DFT results

4H-SiC (P6_3mc, hexagonal), Ge on the C site, 4H, hexagonal C site, charge state +1, 1 unpaired electron by DFT-r2SCAN (remark: rough, as its electronic state depends on the k-points) -> distance from Ge to Si (the 4th nearest Si) 2.23 Å, stretching force constant between Ge and Si (the 4th nearest Si) 10.6 eV/Å²
α-GaN, Ni on the Ga site, defect conc. 1E20/cm³, zero charge, 3 unpaired e⁻ by r2SCAN + T-matrix and Boltzmann transport (remark: this method missed its lab check; leaves out scattering by the defect's spin or reorientation) -> mean phonon-defect scattering rate from the mass change alone (1 THz) 0.0011 ns⁻¹, mean phonon-defect scattering rate from the mass change alone (1.5 THz) 0.0059 ns⁻¹, mean phonon-defect scattering rate from the mass change alone (2 THz) 0.019 ns⁻¹, mean phonon-defect scattering rate from the mass change alone (3 THz) 0.12 ns⁻¹, mean phonon-defect scattering rate from the mass change alone (4 THz) 0.58 ns⁻¹, mean phonon-defect scattering rate from the mass change alone (6 THz) 3.9 ns⁻¹
ZrO2, tetragonal, S.G. P42/nmc, epitaxially strained to the (111) plane of the polar phase at +1% biaxial strain, in its own lowest-energy orientation by DFT-r2SCAN (remark: not checked against measurements) -> shortest edge of the pseudocubic cell 5.107 Å, middle edge of the pseudocubic cell 5.108 Å, longest edge of the pseudocubic cell 5.250 Å
adsorption structure of F2 on bare, non-hydroxylated β-Ga2O3(010), coverage 0.73 per nm², reacted: split into 2 × F (on Ga), 1 F-F bond opened by RPBE-D3//r2SCAN+rVV10 (remark: not checked against measurements; the program warned about an electronic state; the gap nearly closes, so it's sensitive to the cell and method; the surface is metastable, as it has a lower form) -> reactive adsorption energy from the gas (negative if exothermic) -5.35 eV
HI_ad → H_ad + I_ad on MoSi2(112) (tetragonal, Si termination, preadsorbed O at 14.5 nm⁻²), slab cell with a surface area of 1.24 nm² by rev-vdW-DF2 (remark: this method missed its lab check on clean surfaces' barriers; the surface itself rearranges; the layer has a lower arrangement that the search missed; may include a further rebuilding of the surface; the products may have a lower form, or attract) -> reverse activation barrier from the separately adsorbed products 1.71 eV
single Ag atom adsorbed at the B step edge (triangular microfacet) of Cu(111) by transition-state theory on RPBE with r2SCAN+rVV10's prefactor (remark: the same calculation in r2SCAN+rVV10 missed its lab check on barriers; the prefactor is assumed, and may be tenfold off) -> rate per path of descending the step by exchange (25 °C) 1.3e+06 s⁻¹, rate per path of descending the step by exchange (100 °C) 2e+07 s⁻¹, rate per path of descending the step by exchange (250 °C) 4.7e+08 s⁻¹, rate per path of descending the step by exchange (400 °C) 2.7e+09 s⁻¹
an O vacancy in amorphous In-Ga oxide (In:Ga = 1:5) by DD-PBE0 (remark: a learned potential made the glass; not checked against measurements; only 12 of 32 sites gave a value; in r2SCAN it would probably ionise first at most sites; a larger cell would probably lower r2SCAN's barrier at most sites) -> standard deviation over sites of the lowest single-hop barrier (charge 0, the vacancy moves) 0.75 eV
clean Ta(110), ordered monolayer of the phosphonic acid C12H27O3P (R-PO(OH)2 → RPO3H* + ½ H2, R = dodecyl), grafting density 4.35 molecules/nm², 1 per simulation cell by rev-vdW-DF2 (remark: not checked against measurements) -> reaction energy per molecule (from the uncoated surface and the gas, negative if favourable) -3.96 eV, reaction energy per area (from the uncoated surface and the gas, negative if favourable) -17.2 eV/nm², work function of the uncoated surface 5.04 eV
an N dangling bond (backed by three Ga) near the interface of Al2O3 on GaN(0001), 1.1 Å into the GaN from interface 2, the N face, (000-1), of GaN against Al2O3, total charge +1, reaction: among the atoms of N-H + H on an anion, a step that breaks N-H, Al-O, Al-O, Al-O and O-H and forms N-H, Al-O, O-Al, Al-O and O-H by HISS (remark: one path at one site in one model; not checked against measurements) -> energy of the initial state relative to the neutral dangling bond alone, H2 in the gas and a hole at the valence edge of GaN -3.98 eV, energy of the final state relative to the neutral dangling bond alone, H2 in the gas and a hole at the valence edge of GaN -4.25 eV
N vacancy near the pseudomorphic Al0.25Ga0.75N/GaN(0001) interface, interface 1: Ga-polar GaN(0001) in contact with Al0.25Ga0.75N, site 6.0 Å into Al0.25Ga0.75N with 1 Al and 3 Ga neighbours by DFT-r2SCAN (remark: one site in one model; the same calculation in HSE06 missed its lab check) -> effective correlation energy U (charge +2) -0.16 eV, effective correlation energy U (charge +1) 2.60 eV, effective correlation energy U (charge 0) 0.26 eV
gaseous SnF4(NCMe)⁺, doublet, rearranged, cation of: (acetonitrile)tetrafluorotin by ωB97X-D3(BJ) -> zero-point energy 1.533 eV
near-interface O vacancy in SiO2/Si3N4, a-SiO2 side, 2.7 Å from interface 1, site with 2 Si nearest neighbors by DFT-HSE06 (remark: one site in one model; this method missed its lab check) -> isotropic Si-29 hyperfine coupling of the atom with the most spin (charge state +1) -1149.4 MHz